## tetragonal Pd₁₀TiZr₅ [No. 107]
PET-OMat-S (machine-learned potential) results
elastic Debye temperature: 233.9 K

## Cu5NiAl6 [P2/m]
MACE-MPA-0 (machine-learned potential) results
remark: doubtful: it relaxed to a cell whose proportions differ from the given one's by over 8%
elastic Debye temperature: 387.6 K

## orthorhombic Na₂RbAs [No. 59]
PET-MAD-S 1.6 (machine-learned potential) results
remark: doubtful: it relaxed to a cell whose proportions differ from the given one's by over 8%
elastic Debye temperature: 188.9 K

## TaPtGe [P21/m]
DFT (r2SCAN) results
elastic Debye temperature: 296.1 K

## tetragonal Ag₄Cu₄Rh [No. 139]
MACE-MPA-0 (machine-learned potential) results
elastic Debye temperature: 271.2 K

## orthorhombic SrPbBa₂O₄ [No. 65]
DFT-PBEsol results
elastic Debye temperature: 307.2 K

## orthorhombic InTl₄I₅ [No. 71]
DFT-PBEsol results
elastic Debye temperature: 103.6 K

## BaSrCd2Sb2Br2 [P2/m]
PET-MAD-S 1.6 (machine-learned potential) results
elastic Debye temperature: 163.1 K

## orthorhombic CuPdLu₂ [No. 26]
DFT (r2SCAN) results
elastic Debye temperature: 209.8 K

## HfNbMnCo [F-43m]
DFT-PBEsol results
elastic Debye temperature: 343.5 K

## tetragonal InAg₂Zr [No. 99]
DFT-PBEsol results
elastic Debye temperature: 220.7 K

## Pt4Se3S [Pm-3m]
SevenNet-l3i5 (machine-learned potential) results
elastic Debye temperature: 212.6 K

## tetragonal Zn₃Mg₂Se₅ [No. 119]
DFT-PBEsol results
elastic Debye temperature: 254.0 K

## Ru5PdGa6 [Immm]
DFT-PBEsol results
elastic Debye temperature: 424.3 K

## Ca3Mg2In2 [Immm]
BLYP results
elastic Debye temperature: 259.9 K

## cubic Al₄P₃N [No. 221]
PET-OMAD-S (machine-learned potential) results
elastic Debye temperature: 615.9 K

## orthorhombic AlGaSc₂As₄ [No. 38]
SevenNet-l3i5 (machine-learned potential) results
elastic Debye temperature: 149.8 K

## MgHgZn2Te2Se2 [P1]
hybrid DFT (HSE06) results
elastic Debye temperature: 206.7 K

## orthorhombic Sc₅PAs₄ [No. 71]
PET-OMat-S (machine-learned potential) results
elastic Debye temperature: 410.9 K

## pyroxene CoSrGe₂O₆
DFT-PBEsol results
elastic Debye temperature: 414.2 K

## monoclinic In₂Ag₂S₃O [No. 6]
SevenNet-l3i5 (machine-learned potential) results
elastic Debye temperature: 208.4 K

## In2S2Se [C2/c]
DFT-PBEsol results
elastic Debye temperature: 240.4 K

## monoclinic CoRh₂Se₆ [No. 12]
DFT (r2SCAN) results
elastic Debye temperature: 350.1 K

## tetragonal HgCu₂SiS₄ [No. 121]
DFT (r2SCAN) results
elastic Debye temperature: 300.9 K

## tetragonal BiMg₄K₂Rb₂Sb₃ [No. 107]
DFT (r2SCAN) results
elastic Debye temperature: 199.7 K

## orthorhombic MoTiGe₂Si₂ [No. 22]
DFT (r2SCAN) results
elastic Debye temperature: 555.1 K

## FrAgSnCl5F [P1]
DFT (r2SCAN) results
elastic Debye temperature: 115.4 K

## Sc4BiTe3 [Cmmm]
hybrid DFT (HSE06) results
elastic Debye temperature: 261.9 K

## tetragonal NiCo₂Pt₁₂ [No. 87]
SevenNet-l3i5 (machine-learned potential) results
elastic Debye temperature: 274.2 K

## orthorhombic CdCaBaPAs [No. 36]
DFT-PBEsol results
elastic Debye temperature: 268.5 K

## monoclinic In₂Mg [No. 15]
DFT-PBEsol results
elastic Debye temperature: 187.3 K

## hexagonal TlBaSb [No. 186]
DFT-PBEsol results
elastic Debye temperature: 152.9 K